First-principles data

1. Sn2BiSbTe5 (Cm), (010) surface, 12.4 Å film: rSCAN electron affinity 3.98 eV
2. BaSrNCl (R3m), (11-20) surface, 15.7 Å film: HSE12s electron affinity 1.18 eV
3. rhombohedral SnTiZrS$_{6}$ (R3), free-standing 2D crystal, thickness of 2 layers: rVV10 (remark: doubtful: the cells may differ in a second way, such as a distortion that only some of them made, so their differences needn't come from the stated change) electron affinity 6.09 eV
4. monoclinic KICl$_{2}$ (potassium iododichloride) (C2/c), (001) slab, d$_{slab}$ = 4.3 Å: DFT-PBEsol electron affinity 3.67 eV